Calculations on the Re(Si) defect in 4H-SiC (Wyckoff 2b site, 4-fold coordinated by C, mean neighbour distance 1.89 Å) with HSE06 yield a r_min(Re–C), charge state q = +2 of 1.92 Å, a displacement of Re from the lattice site in charge state +2 of 0.01 Å, a r_min(Re–C), charge state q = 0 of 1.97 Å, a displacement of Re from the lattice site in charge state 0 of 0.05 Å, a r_min(Re–C), charge state q = -1 of 2.00 Å and a displacement of Re from the lattice site in charge state -1 of 0.08 Å.